DD-r2SCAN gives gold substituting for hafnium in hafnium zirconium oxide (HfZrO4) (#7) (net spin 1 μB at charge 0 and 0 μB at charge -1) (remark: such barriers missed their lab check, and real ones can be far lower) a Marcus barrier height for electron trapping at the defect with charge 0 of 2.35 eV.

r2SCAN+rVV10//rev-vdW-DF2 predicts that cleavage of SiH3CH3* into SiH2CH3* + H* on a Mo3Si(110) slab terminated by Si and pre-covered by 3.7 PF3 per nm² (1.35 nm² cell) (remark: not checked against measurements; the layer rearranges into a higher form than its reference, and a lower one may exist) has a reaction energy at infinite separation of the adsorbed species of -0.08 eV.